DFT results

amorphous La16.6Hf13Si6.5O63.9; r2SCAN+rVV10 (remark: a learned potential made the glass); harmonic lattice specific heat C_V at 500 K: 0.382 J/(g K); harmonic lattice specific heat C_V at 600 K: 0.394 J/(g K)
amorphous Si51La30Zr19 oxynitride with 35% N; r2SCAN+rVV10 (remark: a learned potential made the glass); harmonic lattice specific heat C_V at 100 K: 0.180 J/(g K); harmonic lattice specific heat C_V at 150 K: 0.271 J/(g K); harmonic lattice specific heat C_V at 200 K: 0.344 J/(g K); harmonic lattice specific heat C_V at 250 K: 0.402 J/(g K); harmonic lattice specific heat C_V at room temperature: 0.449 J/(g K); harmonic lattice specific heat C_V at 400 K: 0.514 J/(g K)
amorphous gallium-arsenic-sulfur (30 at.% Ga, 5 at.% As and 65 at.% S); r2SCAN+rVV10 (remark: a learned potential made the glass); harmonic lattice specific heat C_V at 500 K: 0.525 J/(g K); harmonic lattice specific heat C_V at 600 K: 0.532 J/(g K)
amorphous germanium-tellurium-selenium (23 at.% Ge, 38 at.% Te and 39 at.% Se); r2SCAN+rVV10 (remark: a learned potential made the glass); harmonic lattice specific heat C_V at 100 K: 0.191 J/(g K); harmonic lattice specific heat C_V at 150 K: 0.221 J/(g K); harmonic lattice specific heat C_V at 200 K: 0.236 J/(g K); harmonic lattice specific heat C_V at 250 K: 0.244 J/(g K); harmonic lattice specific heat C_V at room temperature: 0.248 J/(g K); harmonic lattice specific heat C_V at 400 K: 0.253 J/(g K)
amorphous BC:H (8 at.% B, 86 at.% C and 6 at.% H, ρ = 3.199 g/cm³); r2SCAN+rVV10 (remark: a learned potential made the glass; the glass is under strong stress); harmonic lattice specific heat C_V at 500 K: 1.24 J/(g K); harmonic lattice specific heat C_V at 600 K: 1.44 J/(g K)
amorphous Zn13.5Sn11.6In7.5W4.9O62.5; r2SCAN+rVV10 (remark: a learned potential made the glass); harmonic lattice specific heat C_V at 500 K: 0.446 J/(g K); harmonic lattice specific heat C_V at 600 K: 0.460 J/(g K)
amorphous arsenic-tellurium (47 at.% As and 53 at.% Te); r2SCAN+rVV10 (remark: a learned potential made the glass); harmonic lattice specific heat C_V at 100 K: 0.187 J/(g K); harmonic lattice specific heat C_V at 150 K: 0.213 J/(g K); harmonic lattice specific heat C_V at 200 K: 0.225 J/(g K); harmonic lattice specific heat C_V at 250 K: 0.231 J/(g K); harmonic lattice specific heat C_V at room temperature: 0.234 J/(g K); harmonic lattice specific heat C_V at 400 K: 0.238 J/(g K)
amorphous Ta9.8Te21.9O68.3; r2SCAN+rVV10 (remark: a learned potential made the glass); harmonic lattice specific heat C_V at 100 K: 0.161 J/(g K); harmonic lattice specific heat C_V at 150 K: 0.226 J/(g K); harmonic lattice specific heat C_V at 200 K: 0.275 J/(g K); harmonic lattice specific heat C_V at 250 K: 0.312 J/(g K); harmonic lattice specific heat C_V at room temperature: 0.339 J/(g K); harmonic lattice specific heat C_V at 400 K: 0.374 J/(g K)
amorphous Fe54Co24B22; r2SCAN meta-GGA (remark: a learned potential made the glass); harmonic lattice specific heat C_V at 500 K: 0.502 J/(g K); harmonic lattice specific heat C_V at 600 K: 0.511 J/(g K)
amorphous Hf20.1Sc15.8O64; r2SCAN+rVV10 (remark: a learned potential made the glass); harmonic lattice specific heat C_V at 100 K: 0.138 J/(g K); harmonic lattice specific heat C_V at 150 K: 0.215 J/(g K); harmonic lattice specific heat C_V at 200 K: 0.277 J/(g K); harmonic lattice specific heat C_V at 250 K: 0.322 J/(g K); harmonic lattice specific heat C_V at room temperature: 0.355 J/(g K); harmonic lattice specific heat C_V at 400 K: 0.396 J/(g K)
amorphous La50Zr40Hf10 oxide; r2SCAN+rVV10 (remark: a learned potential made the glass); harmonic lattice specific heat C_V at 100 K: 0.166 J/(g K); harmonic lattice specific heat C_V at 150 K: 0.243 J/(g K); harmonic lattice specific heat C_V at 200 K: 0.299 J/(g K); harmonic lattice specific heat C_V at 250 K: 0.338 J/(g K); harmonic lattice specific heat C_V at room temperature: 0.364 J/(g K); harmonic lattice specific heat C_V at 400 K: 0.397 J/(g K)
amorphous gallium-tellurium-sulfur (8 at.% Ga, 80 at.% Te and 12 at.% S); r2SCAN+rVV10 (remark: a learned potential made the glass; the alloy has partly unmixed); harmonic lattice specific heat C_V at 500 K: 0.221 J/(g K); harmonic lattice specific heat C_V at 600 K: 0.222 J/(g K)
amorphous iron-cobalt-hafnium-boron (70 at.% Fe, 17 at.% Co, 5 at.% Hf and 8 at.% B); r2SCAN meta-GGA (remark: a learned potential made the glass); harmonic lattice specific heat C_V at 500 K: 0.406 J/(g K); harmonic lattice specific heat C_V at 600 K: 0.411 J/(g K)
amorphous Hf20.3La8Si4.9Al1.7O65; r2SCAN+rVV10 (remark: a learned potential made the glass); harmonic lattice specific heat C_V at 100 K: 0.137 J/(g K); harmonic lattice specific heat C_V at 150 K: 0.200 J/(g K); harmonic lattice specific heat C_V at 200 K: 0.249 J/(g K); harmonic lattice specific heat C_V at 250 K: 0.286 J/(g K); harmonic lattice specific heat C_V at room temperature: 0.313 J/(g K); harmonic lattice specific heat C_V at 400 K: 0.349 J/(g K)
amorphous Sb39Ge21Se40; r2SCAN+rVV10 (remark: a learned potential made the glass); harmonic lattice specific heat C_V at 500 K: 0.261 J/(g K); harmonic lattice specific heat C_V at 600 K: 0.262 J/(g K)
amorphous In13.6Zn9.7Ge8.2Sn7.4O61.2; r2SCAN+rVV10 (remark: a learned potential made the glass); harmonic lattice specific heat C_V at 500 K: 0.481 J/(g K); harmonic lattice specific heat C_V at 600 K: 0.496 J/(g K)